Computed values

When the gas-phase fragmentation of TaCl2⁺ to Cl⁺ and neutral TaCl is calculated with ωB97M-V//ωB97X-D3(BJ) (remark: not checked against measurements; includes a large, rough spin-orbit shift; a ground state's spin is unsure), the ΔE_diss(0 K) is 10.18 eV.
When the SH⁻ + Hf(SH)3 fragmentation channel of gas-phase Hf(SH)4⁻ is calculated with ωB97M-V//ωB97X-D3(BJ) (remark: not checked against measurements), the ΔE_diss(0 K) is 3.10 eV.
When the gas-phase dissociation Ti(O)H2⁻ → Ti(O)H⁻ + H is calculated with ωB97M-V//ωB97X-D3(BJ) (remark: not checked against measurements), the ΔE_diss(0 K) is 3.32 eV.
When the gas-phase dissociation SnH2(PMe3)⁻ (in loosely held pieces) → SnH(PMe3)⁻ + H is calculated with ωB97M-V//ωB97X-D3(BJ) (remark: not checked against measurements; a ground state's spin is unsure), the ΔE_diss(0 K) is 2.63 eV.
When the gas-phase dissociation WCl5(AsH3)⁻ → WCl5⁻ + AsH3 is calculated with ωB97M-V//ωB97X-D3(BJ) (remark: not checked against measurements; far from the other functionals), the ΔE_diss(0 K) is 0.43 eV.
We ran ωB97M-V//ωB97X-D3(BJ) on CF3NO⁻(g) → CF2NO(g) + F⁻(g) (parent molecule: trifluoronitrosomethane) (remark: not checked against measurements) and found that its ΔE_diss(0 K) is 2.74 eV.
When the gas-phase dissociation Mn(MeCp)(CO)⁻ → Mn(MeCp)⁻ + CO is calculated with ωB97M-V//ωB97X-D3(BJ) (remark: not checked against measurements; spin-contaminated), the ΔE_diss(0 K) is 0.41 eV.
When the gas-phase dissociation GeEt2⁻ → GeEt⁻ + C2H5 is calculated with ωB97M-V//ωB97X-D3(BJ) (remark: not checked against measurements), the ΔE_diss(0 K) is 2.34 eV.